compound	symmetry	theory	N(E<sub>F</sub>) [per eV per atom]
monoclinic YbH<sub>2</sub>P<sub>2</sub>O<sub>7</sub>	C2/c, No. 15	DFT-r2SCAN	0.080